{"compound": "OsPt2", "space_group": "No. 71", "system": "(051) slab", "method": "r²SCAN", "surface formation energy [J/m2]": 2.11}
{"compound": "ReSbO5", "space_group": "No. 19", "method": "r²SCAN", "theoretical direct band gap [eV]": 3.27}
{"compound": "Pb2Ta2O7", "space_group": "C2/c", "system": "(11-1) surface", "method": "r2SCAN+rVV10", "surface formation energy [J/m2]": 0.92}
{"compound": "Li5RhPd4In6", "space_group": "F-43m", "system": "(110) surface", "method": "r²SCAN", "r2SCAN-calculated energy of nondissociative adsorption of CH4 [eV]": -0.15}
{"compound": "Cs3SiF7", "space_group": "No. 127", "method": "r2SCAN+rVV10", "formation enthalpy [eV atom⁻¹]": -3.39}
{"compound": "Pt3InN", "space_group": "No. 221", "method": "r²SCAN", "V/N [Å3/atom]": 15.1}
{"compound": "WNi6Sn", "space_group": "P21/m", "method": "r²SCAN", "G-modulus [GPa]": 80, "Young's modulus [GPa]": 214}
{"compound": "Ba24AgN8F23", "space_group": "No. 8", "system": "(100) slab", "method": "r²SCAN", "surface formation energy [J/m2]": 0.25}
{"compound": "GaOF", "space_group": "Pnma", "method": "r²SCAN", "m*_DOS,e [m_e]": 0.36, "m*_DOS,h [m_e]": 3.30, "closest approach in energy of the next band to the lowest conduction band in the vicinity of the CBM [eV]": 1.76, "lightest principal electron mass [m_e]": 0.32, "effective electron mass mn* in the direction of largest mass [m_e]": 0.40, "energy separation between the CBM and the opposite-spin conduction band edge [eV]": 0.00}
{"compound": "TaPt5Si", "space_group": "No. 123", "system": "(001) slab", "method": "r²SCAN", "work function Φ [eV]": 5.23}
{"compound": "Rb32AcTi7O31F", "space_group": "No. 1", "system": "(011) slab", "method": "r²SCAN", "remark": "perhaps lowered by a distortion", "surface formation energy [J/m2]": 0.39}
{"compound": "L10 MnPd", "space_group": "No. 123", "method": "r²SCAN", "magnetization M [μ_B/atom]": 0.00}